crystal, space group, functional, states at the Fermi level [per eV per atom]
Zn6Pt5Ir, P2/m, r2SCAN, 0.25